r²SCAN gives orthorhombic MoReIr2 in Cmcm a v_F (rms) of 6.25 10⁵ m/s, an unscreened plasma frequency along a of 5.10 eV, a plasma frequency along the b axis of 5.12 eV and a plasma frequency along the c axis of 6.69 eV.

r²SCAN gives orthorhombic ZrMnAl in Cmcm a v_F (rms) of 1.76 10⁵ m/s, an unscreened plasma frequency along a of 1.20 eV, a plasma frequency along the b axis of 1.63 eV and a plasma frequency along the c axis of 1.62 eV.